Simulation summary

Formula & Case & Method & Remark & Result \\
\hline
elementary step B2* → 2B* on the Ru(0001) surface & - & harmonic transition-state theory on r²SCAN+rVV10//rev-vdW-DF2 & the same calculation in rev-vdW-DF2 missed its lab check on barriers & log10 of the forward rate constant in s⁻¹ at 200 °C 6.1; log10 of the forward rate constant in s⁻¹ at 300 °C 7.3; log10 of the forward rate constant in s⁻¹ at 400 °C 8.2; log10(k$_{rev}$/s⁻¹) at 300 °C, per site at unit coverages 7.3 \\
reaction Ti(Cp)* → Ti(cyclo[CCHCHCHCH])* + H* on Si-terminated C54-TiSi2(111) & - & harmonic transition-state theory on optB88-vdW//rev-vdW-DF2 & the same calculation in rev-vdW-DF2 missed its lab check on barriers; the barrier may be too low, as DFT didn't follow the whole path & log10 of the forward rate constant in s⁻¹ at 200 °C -6.8; log10 of the forward rate constant in s⁻¹ at 300 °C -3.4; log10 of the forward rate constant in s⁻¹ at 400 °C -1.1; log10(k$_{rev}$/s⁻¹) at 300 °C, per site at unit coverages 1.7 \\
C$_{2}$H$_{2}$(ads) → 2 CH(ads) on Ir(111) with 3.9 preadsorbed C atoms per nm² & in-plane cell area 1.03 nm² & harmonic transition-state theory on RPBE//rev-vdW-DF2 & the search may have missed a lower arrangement of the layer; the barrier may be far too high, as the top wasn't joined to the reactant; no saddle, as the path falls straight to the products & log10 of the forward rate constant in s⁻¹ at 200 °C 4.4; log10 of the forward rate constant in s⁻¹ at 300 °C 5.9; log10 of the forward rate constant in s⁻¹ at 400 °C 6.9; log10(k$_{rev}$/s⁻¹) at 300 °C, per site at unit coverages 3.4 \\
reaction Mo(EtCp)* + H* → Mo* + EtCpH* on Mo(110) & EtCpH: 1-ethylcyclopentadiene & harmonic transition-state theory on rev-vdW-DF2 & this method missed its lab check on barriers; the saddle is only one stage's, and another may be higher; DFT didn't follow the whole path & log10(k$_{f}$/s⁻¹) at 200 °C, per site at unit coverages -8.2; log10(k$_{f}$/s⁻¹) at 300 °C, per site at unit coverages -4.5; log10(k$_{f}$/s⁻¹) at 400 °C, per site at unit coverages -1.9; log10(k$_{rev}$/s⁻¹) at 300 °C, per site at unit coverages 2.9 \\
the reaction cyclo[C(CHCH)CCHCHCH]* + O* → cyclo[C(CCH)CCHCHCH]* + OH* on Rh(211) & - & harmonic transition-state theory on optB88-vdW//rev-vdW-DF2 & the same calculation in rev-vdW-DF2 missed its lab check on barriers & log10(k$_{f}$/s⁻¹) at 200 °C, per site at unit coverages -0.2; log10(k$_{f}$/s⁻¹) at 300 °C, per site at unit coverages 2.2; log10(k$_{f}$/s⁻¹) at 400 °C, per site at unit coverages 3.9; log10(k$_{rev}$/s⁻¹) at 300 °C, per site at unit coverages -0.5 \\
dissociation of adsorbed MoO(NH$_{3}$)(OH) into adsorbed MoO(NH$_{2}$)(OH) and H on Mo/N-terminated β-Mo$_{2}$N(001) & - & harmonic transition-state theory on optB88-vdW//rev-vdW-DF2 & the same calculation in rev-vdW-DF2 missed its lab check on barriers; the barrier may be too low, as DFT didn't follow the whole path & log10 of the forward rate constant in s⁻¹ at 200 °C 1.9; log10 of the forward rate constant in s⁻¹ at 300 °C 3.7; log10 of the forward rate constant in s⁻¹ at 400 °C 5.0; log10(k$_{rev}$/s⁻¹) at 300 °C, per site at unit coverages 0.8 \\
loss of one H atom from adsorbed CCHCHCHC to the Co(0001) surface, leaving CCHCCHC* and H* & - & harmonic transition-state theory on RPBE//rev-vdW-DF2 & - & log10 of the forward rate constant in s⁻¹ at 200 °C -2.0; log10 of the forward rate constant in s⁻¹ at 300 °C 0.6; log10 of the forward rate constant in s⁻¹ at 400 °C 2.4; log10(k$_{rev}$/s⁻¹) at 300 °C, per site at unit coverages 8.6 \\
isomerization of cyclic CCCH$_{2}$CCCHCHCH(ads) to CH$_{2}$CCCHCHCHCC(ads) over Al/Ir-terminated IrAl (110) & - & harmonic transition-state theory on rev-vdW-DF2 & this method missed its lab check on barriers; the barrier may be too low, as DFT didn't follow the whole path & log10 of the forward rate constant in s⁻¹ at 200 °C 2.5; log10 of the forward rate constant in s⁻¹ at 300 °C 4.4; log10 of the forward rate constant in s⁻¹ at 400 °C 5.8; log10 of the reverse rate constant in s⁻¹ at 300 °C 4.8 \\
the reaction CH3* → CH2* + H* on Si-terminated MnP-type RhSi(011) (axes b < a < c) & - & harmonic transition-state theory on optB88-vdW//rev-vdW-DF2 & the same calculation in rev-vdW-DF2 missed its lab check on barriers & log10 of the forward rate constant in s⁻¹ at 200 °C -0.9; log10 of the forward rate constant in s⁻¹ at 300 °C 1.3; log10 of the forward rate constant in s⁻¹ at 400 °C 2.9; log10(k$_{rev}$/s⁻¹) at 300 °C, per site at unit coverages 8.7 \\
fragmentation of adsorbed SiI$_{2}$OH into SiI$_{2}$ and OH adspecies on Si-terminated t-MoSi$_{2}$(112) & - & harmonic transition-state theory on optB88-vdW//rev-vdW-DF2 & the same calculation in rev-vdW-DF2 missed its lab check on barriers; the saddle is mainly another motion than the bond's breaking & log10 of the forward rate constant in s⁻¹ at 200 °C 11.1; log10 of the forward rate constant in s⁻¹ at 300 °C 11.3; log10 of the forward rate constant in s⁻¹ at 400 °C 11.5 \\
surface reaction Sc(C$_{2}$H$_{5}$)Br$_{2}$* + H* ⟶ ScBr$_{2}$* + C$_{2}$H$_{6}$* on the Al/Sc-terminated Al$_{3}$Sc(111) slab & - & harmonic transition-state theory on optB88-vdW//rev-vdW-DF2 & the same calculation in rev-vdW-DF2 missed its lab check on barriers; the saddle is only one stage's, and another may be higher; DFT didn't follow the whole path & log10(k$_{f}$/s⁻¹) at 200 °C, per site at unit coverages 5.0; log10(k$_{f}$/s⁻¹) at 300 °C, per site at unit coverages 6.4; log10(k$_{f}$/s⁻¹) at 400 °C, per site at unit coverages 7.5; log10(k$_{rev}$/s⁻¹) at 300 °C, per site at unit coverages 7.0 \\
elementary step SiClN(C(CH$_{3}$)(NCH$_{3}$))(CH$_{3}$)* → SiN(C(CH$_{3}$)(NCH$_{3}$))(CH$_{3}$)* + Cl* on CsCl-structured RuSi(110) with mixed Ru/Si termination & - & harmonic transition-state theory on RPBE//rev-vdW-DF2 & the surface itself rearranges & log10 of the forward rate constant in s⁻¹ at 200 °C 2.2; log10 of the forward rate constant in s⁻¹ at 300 °C 4.0; log10 of the forward rate constant in s⁻¹ at 400 °C 5.4 \\
elementary step *AlH$_{2}$(Me-amd) → *AlH$_{2}$ + *Me-amd on the Al/Co termination of CoAl(110) & Me-amd: N,N'-dimethylacetamidinate & harmonic transition-state theory on rev-vdW-DF2 & this method missed its lab check on barriers; the path may rise further; a much lower path may exist; only an estimate, as no saddle converged & log10 of the forward rate constant in s⁻¹ at 200 °C -3.8; log10 of the forward rate constant in s⁻¹ at 300 °C -1.4; log10 of the forward rate constant in s⁻¹ at 400 °C 0.2; log10(k$_{rev}$/s⁻¹) at 300 °C, per site at unit coverages 7.1; log10 of the reactive sticking coefficient at 300 °C 0.0 \\
the reaction Al(N(CH3)2)(C2H5)* → Al(C2H5)* + N(CH3)2* on Al-terminated Al3Ti(110) & - & harmonic transition-state theory on r²SCAN+rVV10//rev-vdW-DF2 & the same calculation in rev-vdW-DF2 missed its lab check on barriers & log10 of the forward rate constant in s⁻¹ at 200 °C 4.7; log10 of the forward rate constant in s⁻¹ at 300 °C 6.3; log10 of the forward rate constant in s⁻¹ at 400 °C 7.4; log10(k$_{rev}$/s⁻¹) at 300 °C, per site at unit coverages 7.8 \\
loss of one O atom from adsorbed CH$_{3}$C(CH$_{3}$)(O)N to the Cu(111) surface, leaving CH$_{3}$C(CH$_{3}$)N* and O* & - & harmonic transition-state theory on RPBE//rev-vdW-DF2 & - & log10 of the forward rate constant in s⁻¹ at 200 °C 11.0; log10 of the forward rate constant in s⁻¹ at 300 °C 11.4; log10 of the forward rate constant in s⁻¹ at 400 °C 11.7; log10(k$_{rev}$/s⁻¹) at 300 °C, per site at unit coverages 2.9 \\
SiBrI* → SiBr* + I* on the Si-terminated Mo$_{3}$Si(110) surface & - & harmonic transition-state theory on optB88-vdW//rev-vdW-DF2 & the same calculation in rev-vdW-DF2 missed its lab check on barriers & log10 of the forward rate constant in s⁻¹ at 200 °C 11.2; log10 of the forward rate constant in s⁻¹ at 300 °C 11.5; log10 of the forward rate constant in s⁻¹ at 400 °C 11.7; log10(k$_{rev}$/s⁻¹) at 300 °C, per site at unit coverages 10.4 \\